Calculated properties

We ran DFT-PBEsol on Mg3ZnSe4 (space group P-43m) and found that its formation energy from the elements is -1.07 eV per atom. When HfNiSi (space group Pnma) is calculated with DFT-PBE, the formation energy from the elements is -0.89 eV per atom. When Ni3Au3Sn2 (space group Pm) is calculated with DFT-PBE, the formation energy from the elements is -0.04 eV per atom. When rutile-type tungsten dioxide is calculated with DFT-PBEsol, the formation energy from the elements is -2.04 eV per atom. In experiments on WO2 (P21/c), the formation enthalpy is -589.5 kJ/mol (298.15 K). We ran PET-OMat-S+D3(BJ) (machine-learned potential) on YSc2InN4 (space group I-4m2) and found that its formation energy from the elements is -1.46 eV per atom. When GeGa2Te4 (space group R3m) is calculated with rev-vdW-DF2 (remark: doubtful: it includes the strain energy of another functional's geometry), the formation energy from the elements is -0.17 eV per atom. We ran PBE+D3 on Zn2Ga2Te5 (space group P-3m1) (remark: doubtful: it includes the strain energy of another functional's geometry) and found that its formation energy from the elements is -0.19 eV per atom. When ThNi4Al8 (space group I4/mmm) is calculated with AM05 (remark: doubtful: it includes the strain energy of another functional's geometry), the formation energy from the elements is -0.57 eV per atom. When silver copper sulfide (AgCuS) (space group Cmcm) is calculated with DFT-PBE, the formation energy from the elements is -0.12 eV per atom. We ran DFT-PBEsol on MgNi2O4 (space group Fd-3m) (ferromagnetic configuration) and found that its formation energy from the elements is -1.39 eV per atom. We ran DFT-PBE on Mg7Tb13Co4 (space group R3m) and found that its formation energy from the elements is -0.13 eV per atom. We ran DFT-PBE on InGaPSb (space group P3m1) and found that its formation energy from the elements is -0.08 eV per atom. We ran DFT-PBE on Pb2SbAsTe5 (space group P3m1) (remark: doubtful: it includes the strain energy of another functional's geometry) and found that its formation energy from the elements is -0.19 eV per atom. We ran MACE-MPA-0 (machine-learned potential) on La2GaBO6 (space group Fm-3m) and found that its formation energy from the elements is -2.60 eV per atom. When Na2ReCl6 (space group Fm-3m) is calculated with WC (remark: doubtful: it includes the strain energy of another functional's geometry), the formation energy from the elements is -1.14 eV per atom. When Li16Ta2N8O (space group R-3) is calculated with DFT-PBEsol, the formation energy from the elements is -1.12 eV per atom. We ran DFT-PBE on ScGaO3 (space group C2/m) (remark: doubtful: it includes the strain energy of another functional's geometry) and found that its formation energy from the elements is -2.69 eV per atom. We ran SCAN on TiNbNO3 (space group P21) (remark: doubtful: it includes the strain energy of another functional's geometry) and found that its formation energy from the elements is -2.57 eV per atom. When Li2LaIn (space group Fm-3m) is calculated with DFT (r2SCAN), the formation energy from the elements is -0.42 eV per atom. When copper indium telluride (CuInTe2) (space group C2/m) is calculated with optB88-vdW (remark: doubtful: it includes the strain energy of another functional's geometry), the formation energy from the elements is -0.13 eV per atom. As measured, CuInTe2 (I-42d) has a formation enthalpy of -107.1 kJ/mol, or -0.2775 eV/atom. When Ge2TiSnO6 (space group R3m) is calculated with DFT-PBE, the formation energy from the elements is -1.72 eV per atom. When TiVSi4 (space group Amm2) is calculated with DFT-PBE, the formation energy from the elements is -0.42 eV per atom. We ran PBE+U on NaNiAlF6 (space group P321) and found that its formation energy from the elements is -3.17 eV per atom. We ran PET-OMAD-S (machine-learned potential) on Pt3SSe4Te (space group Cm) (remark: doubtful: it includes the strain energy of another functional's geometry) and found that its formation energy from the elements is -0.10 eV per atom.